* amorphous multicomponent oxide with In, Ga and Zn cations in a mole ratio of 3:2:1, O atom (bonded to 2 In and 1 Ga; to 3 In without the defect; 2.74 Å from the defect) at an O vacancy holding two H (charge 0; as two H on metals; the missing O was bonded to 2 In, 1 Ga and 1 Zn; nearest metals Zn at 1.7 Å, Ga at 2.0 Å, In at 2.8 Å, In at 2.8 Å and In at 3.2 Å): r2SCAN (remark: such values missed their lab check; a learned potential made the glass; includes a lasting rearrangement of the glass) oxygen-17 quadrupolar coupling C_Q 5.53 MHz, quadrupolar asymmetry parameter ηQ 0.20
* Mo [Im-3m, no. 229], O_i–O_i defect pair, supercell: 108 sites, separation: 2.30 Å, shared host neighbors: 2, Mo neighbors of each O: 4: PBEsol on rescaled r²SCAN geometries (remark: not checked against measurements; the interaction reaches far, so further shells and periodic images may matter) binding energy (positive for attraction) 0.904 eV
* 2H-MoS2 [P63/mmc, no. 194], Mo monovacancy complexed with Mo-site Re, 2H polytype, at the measured lattice, charge -1, atom: S with 2 Mo at 2.34 to 2.38 Å, 2.5 Å from the defect: r²SCAN ΔSCF (remark: such values missed their lab check, which had only other elements) S 2p core-level binding energy shift from the defect-free crystal -1.52 eV, initial-state contribution to the S 2p core-level shift relative to the perfect crystal -1.27 eV, final-state contribution to the S 2p core-level shift relative to the perfect crystal -0.25 eV
* layered hexagonal AlN (layers constrained to be planar) with 25% of the cations replaced by Y atoms that fill adjacent basal planes one after another, Al36Y12N48 supercell, zero stress: PBEsol (remark: not checked against measurements) total energy difference with respect to the wurtzite phase 260.5 meV per formula unit